## OH-terminated amorphous SiO2 (4.1 OH nm⁻²), band of the antisymmetric C-H stretch of CH2 bonded to C and N (one mode per cell) at the reacting site after the step O-H* + (O)2Hf(NEtMe)2* → (O)3Hf(NEtMe)* + HNEtMe (earlier: Hf(NEtMe)4 binds at O-H and loses NEtMe as HNEtMe, then the grafted group loses NEtMe as HNEtMe to another O-H), 1.5 nm² surface cell
DFT (PBEsol) results
remark: one small patch, and a learned potential made the glass; the product may have lower forms
⟨d⟩ of the stretching bonds: 1.108 angstrom

## amorphous gallium-zinc oxide (1:1 Ga:Zn), Zn atom (bonded to 4 O; 3.58 Å from the defect) at interstitial H (charge -1; as H on metal; nearest metals Zn at 1.6 Å, Zn at 1.8 Å, Ga at 2.8 Å, Zn at 2.9 Å and Zn at 2.9 Å)
HSE06 on r2SCAN geometries results
remark: such values missed their lab check; a learned potential made the glass; usually not the lowest form at this charge
⁶⁷Zn NQCC (C_Q): -28.3 MHz

## S site substituted by CH in free-standing 2D 1T-ZrS2
HSE06 hybrid DFT results
remark: the defect holds the carrier little better than the perfect sheet does; such values missed their lab check
(+2/+1) level relative to the valence band maximum: -0.37 eV
(+2/+1) level's depth below the conduction band minimum: 2.42 eV
absolute (+2/+1) transition level (vacuum level = 0): -7.47 eV

## amorphous indium-gallium oxide (1:1 In:Ga), O atom (bonded to 4 In; 3.23 Å from the defect) at an O vacancy with one H 2.1 Å away (charge -1; as H on metal; the missing O was bonded to 2 In and 1 Ga; the metals nearest to the vacant site are Ga at 1.6 Å, In at 2.0 Å, In at 2.2 Å, In at 3.7 Å and Ga at 3.7 Å)
HSE06 on r2SCAN geometries results
remark: such values missed their lab check; a learned potential made the glass; it may ionize in a larger cell; metals trap two of the electrons, and in HSE06 such forms are almost never as stable as charge +1
C_Q (e²qQ/h) of ¹⁷O: -1.84 MHz